Simulation summary

According to PBE0-D3(BJ)//ωB97X-D3(BJ), the OsI₃ + I⁺ + 2e⁻ channel in the electron ionization of gas-phase OsI₄ (remark: not checked against measurements; includes a large, rough spin-orbit shift) has a 0 K thermochemical limit for the reaction of 12.62 eV.
At the CCSD(T)//ωB97X-D3(BJ) level, the gas-phase dissociative ionization e⁻ + B(SMe)3 → B(SMe)2⁺ + SMe + 2 e⁻ (remark: not checked against measurements) shows a 0 K thermochemical limit for the reaction of 10.63 eV.